Within DFT (PBEsol), the solute Ga on the (111) surface of Cu (Fm-3m) (unreconstructed, with the A step (close-packed, with a square microfacet), on the vicinal (557) surface with terraces 12.4 Å wide, one Ga per 7.6 Å of step, with Ga in place of a top-layer Cu atom at the step's foot) (remark: converged only to about 0.04 eV) is found to have a change in the work function from the clean surface's of 0.01 eV.